Calculated properties

Task: estimate the r2SCAN meta-GGA result for Zn substituting for Si in HfNi2Si2 [I4/mmm] (1 in 10).
Answer: substitution energy 1.57 eV

Task: estimate the HSE06 hybrid DFT result for Pd_Sn in rutile stannic oxide (1 out of 8).
Answer: substitution energy 4.52 eV

Task: estimate the r2SCAN meta-GGA result for Ca substituting for Mg in SrMg2Rh [Cmcm] (1 in 16).
Answer: substitution energy 0.34 eV

Task: estimate the MACE-MPA-0 (machine-learned potential) result for Se_Te (site 2 of 4) in W3VS4Te4 [P3m1] (1 out of 16) (remark: doubtful: it includes the strain energy of another functional's geometry).
Answer: substitution energy -0.89 eV

Task: estimate the HSE06 hybrid DFT result for Ta_Zr (next to 12 Zn and 4 Zr) in ScZr3Zn8 [P3m1] (1 out of 9) (remark: doubtful: it includes the strain energy of another functional's geometry).
Answer: substitution energy 0.64 eV

Q: What does DFT (PBEsol) give for Mg_In in Ti2In [Cmcm] (1 out of 12)?
A: The substitution energy is 1.11 eV.

Q: What does r2SCAN meta-GGA give for Au_Cu in MgScCu2 [P4/mmm] (1 out of 16)?
A: The substitution energy is -1.22 eV.

Q: What does mBEEF give for Bi substituting for Te (site 1 of 3) in HgZn3Te4 [Pmn21] (1 in 16) (remark: doubtful: it includes the strain energy of another functional's geometry)?
A: The substitution energy is 1.84 eV.

Task: estimate the SevenNet-0 (machine-learned potential) result for S substituting for F in a sheet of UO2F2 (1 in 14).
Answer: substitution energy 4.72 eV

Task: estimate the DFT (PBEsol) result for Ni substituting for Pd (site 2 of 5) in MnPd11 [Immm] (1 in 33) (remark: not the ground state).
Answer: substitution energy 0.22 eV

Q: What does PET-OMAD-S (machine-learned potential) give for Lu substituting for Sc in Sc3Ir2Ga3 [P31m] (1 in 9)?
A: The substitution energy is 0.16 eV.

Task: estimate the r2SCAN meta-GGA result for Mg_Ca (site 3 of 3) in ordered Sr0.25Ca0.75Cu [P3m1] (1 out of 12).
Answer: substitution energy 0.56 eV

Q: What does OFR2 give for Cd_As in Cu3AsS4 [P-43m] (1 out of 4) (remark: doubtful: it includes the strain energy of another functional's geometry)?
A: The substitution energy is -0.87 eV.

Task: estimate the MACE-MPA-0 (machine-learned potential) result for Zr substituting for Y in YRh2PtB [P2/m] (1 in 6).
Answer: substitution energy 0.45 eV

Q: What does r2SCAN meta-GGA give for F_S (next to 2 Hf and 1 Zr) in a sheet of HfZrS2Se2 (1 out of 12)?
A: The substitution energy is -1.83 eV.

Task: estimate the GAM result for Ge substituting for P in Al6N5P [P31m] (1 in 6) (remark: doubtful: it includes the strain energy of another functional's geometry).
Answer: substitution energy 3.89 eV

Q: What does PET-MAD-S 1.6 (machine-learned potential) give for W substituting for Hf in Hf4ZrN4 [I4/m] (1 in 16)?
A: The substitution energy is 3.08 eV.

Q: What does HSE06 hybrid DFT give for I_Te in beryllium telluride [P4_2/mnm] (1 out of 16)?
A: The substitution energy is 2.38 eV.

Q: What does rev-vdW-DF2 give for I_Te in Nb5Te4 [I4/m] (1 out of 12) (remark: doubtful: it includes the strain energy of another functional's geometry)?
A: The substitution energy is 0.25 eV.

Q: What does DFT (PBEsol) give for Cl substituting for F in PdZnF4 [I-4] (1 in 16)?
A: The substitution energy is 1.24 eV.

Task: estimate the r2SCAN meta-GGA result for Cu_Ni in rutile nickel(II) fluoride (1 out of 8).
Answer: substitution energy 1.43 eV

Q: What does DFT (PBEsol) give for Cd_Al (next to 8 Al, 2 Nb, 1 Ta and 1 W) in TaNbWAl9 [Fmm2] (1 out of 27)?
A: The substitution energy is 0.79 eV.

Task: estimate the DFT-LDA result for Al_Si (site 3 of 4) in ordered Sn0.0625Si0.4375Ge0.5 [P-4m2] (1 out of 14) (remark: doubtful: it includes the strain energy of another functional's geometry).
Answer: substitution energy 0.21 eV

Task: estimate the HSE06 hybrid DFT result for Zn_Ag in SrAg2GaGe [I4mm] (1 out of 10) (remark: doubtful: it includes the strain energy of another functional's geometry).
Answer: substitution energy -0.23 eV

Task: estimate the r2SCAN+D3(BJ) result for Cl_F (site 4 of 6) in BaBi2F12 [P-1] (1 out of 24).
Answer: substitution energy 1.72 eV

Q: What does DFT-LDA give for Cd_Bi in Ca2Bi2Se5 [P-3m1] (1 out of 8) (remark: doubtful: it includes the strain energy of another functional's geometry)?
A: The substitution energy is 0.75 eV.

Task: estimate the HSE06 hybrid DFT result for Zn_Cu (site 1 of 4) in Pt5Cu4 [P1] (1 out of 16) (remark: doubtful: it includes the strain energy of another functional's geometry).
Answer: substitution energy -0.94 eV

Task: estimate the r2SCAN meta-GGA result for Ni_Pd in potassium hexafluoropalladate(IV) [P-3m1] (1 out of 6).
Answer: substitution energy -1.29 eV

Task: estimate the r2SCAN meta-GGA result for Zr substituting for Sc in ScNi2P2 [P-3m1] (1 in 6).
Answer: substitution energy -0.07 eV

Q: What does HSE06 hybrid DFT give for Si substituting for C (4-fold site) in Al6C3N2 [R-3m] (1 in 12)?
A: The substitution energy is 5.10 eV.

Q: What does r2SCAN meta-GGA give for Pt_Pd (site 2 of 4) in HfPd9Zn2 [P4/mmm] (1 out of 36)?
A: The substitution energy is -0.05 eV.

Q: What does HSE06 hybrid DFT give for Hg_In (next to 3 As and 1 P) in In4GaP2As3 [C2] (1 out of 12) (remark: doubtful: it includes the strain energy of another functional's geometry)?
A: The substitution energy is 1.74 eV.